First-principles data

At the DFT-r2SCAN level, NaBiCr2O8 [I-4m2] shows a hydrostatic piezoelectric coefficient of 0.0 pC/N, a largest piezoelectric shear coefficient of 18.3 pC/N and a largest coupling of a shear thickness vibration of 3.0 %.
According to DFT-r2SCAN, Rb4Ta3SbO12 [Pm] has a hydrostatic piezoelectric coefficient of 23.0 pC/N, a largest piezoelectric shear coefficient of 88.2 pC/N and a largest coupling of a shear thickness vibration of 49.0 %.